With r²SCAN+rVV10, we obtain for a surface Si atom (bonded to F and 2 Si, and to C of the adsorbate; 1.4 Å below the adsorbate-free surface's top heavy atom) beside reacted acetic acid (inserted into a surface Si-Si bond) on F/Si(100)-(2×1) (1 ML, one F per dimer atom) (adsorbed at an areal density of 0.85/nm²) (remark: other products may be lower) a bond length Si-F of 1.61 Å, a shortest bond length Si-Si of 2.34 Å, a longest bond length Si-Si of 2.36 Å and a bond length Si-C (to the adsorbate) of 1.93 Å.